{"compound": "C1 Si1", "space_group": "P63mc", "system": "Ga on Si's site at the C core of the Frank partial of vacancy type, 4H polytype, b = 1/4[0001], ξ along ⟨11-20⟩, faulted (0001) plane, lowest-energy core among those searched, 12.3 Å line length per defect", "method": "r²SCAN", "distance between gallium and its closest atom in the bulk, charge -1 [Å]": 2.00, "net charge on the gallium atom from Löwdin population analysis, for the bulk defect with total charge -1 [e]": 0.53}
{"compound": "AlSb", "space_group": "F-43m", "system": "Ga on Al's site at the Sb core of the 90° Shockley partial, Burgers vector 1/6⟨112⟩, line along ⟨110⟩, glide plane (111), core structure: glide set, with the double-period reconstruction, one defect per 17.5 Å of line", "method": "r²SCAN", "distance between Ga and its closest neighboring atom at the core, charge 0 [Å]": 2.62, "Loewdin partial charge of the gallium atom at the dislocation core, for overall defect charge 0 [e]": -0.18, "distance of the lowest-energy site from the dislocation core centre, charge state 0 [Å]": 4.8, "Voronoi excess volume, before segregation, of its most favourable core site at charge 0 [%]": -3.4}